Computed values

Task: estimate the r²SCAN result for arsenopyrite iron arsenic sulfide.
Answer: closest Fe–S contact distance 2.17 angstrom and closest As–S contact distance 2.37 angstrom

Task: estimate the r2SCAN+U result for triclinic AlTiO3 (aluminum titanium oxide) (space group P1).
Answer: closest Al–O contact distance 1.85 angstrom and closest Ti–O contact distance 1.94 angstrom

Q: What does r²SCAN give for tetragonal yttrium platinum borocarbide (space group I4/mmm)?
A: The closest B–C contact distance is 1.47 angstrom, the closest Pt–B contact distance is 2.25 angstrom and the closest Y–C contact distance is 2.67 angstrom.

Q: What does r2SCAN+rVV10 give for triclinic Au2Sb3Xe2F19 (space group P-1)?
A: The closest Sb–F contact distance is 1.87 angstrom, the closest Au–F contact distance is 2.05 angstrom and the closest Au–Xe contact distance is 2.62 angstrom.

Task: estimate the r²SCAN result for TaNbC (space group P3m1).
Answer: closest Ta–C contact distance 2.18 angstrom and closest Nb–C contact distance 2.20 angstrom

Q: What does r²SCAN give for hexagonal titanium phosphide (space group P6_3/mmc)?
A: The closest Ti–P contact distance is 2.44 angstrom.

Task: estimate the r²SCAN result for FeSi-type PdGa.
Answer: closest Pd–Ga contact distance 2.54 angstrom

Task: estimate the r2SCAN+U result for orthorhombic V2SiO4 (space group Pnma).
Answer: closest Si–O contact distance 1.62 angstrom and closest V–O contact distance 2.13 angstrom

Task: estimate the r²SCAN result for B-niobium pentoxide (space group C2/c).
Answer: closest Nb–O contact distance 1.80 angstrom

Q: What does r²SCAN give for cubic Laves phase PuNi2?
A: The dNN(Ni–Ni) is 2.51 angstrom and the closest Pu–Ni contact distance is 2.94 angstrom.

Task: estimate the r²SCAN result for orthorhombic Ba4Y2Cu5FeO14 (space group Cmmm).
Answer: closest Fe–O contact distance 1.80 angstrom, closest Cu–O contact distance 1.86 angstrom, closest Y–O contact distance 2.39 angstrom and closest Ba–O contact distance 2.73 angstrom

Task: estimate the r2SCAN+rVV10 result for tetragonal silver selenide (space group P4/nmm).
Answer: closest Ag–Se contact distance 2.56 angstrom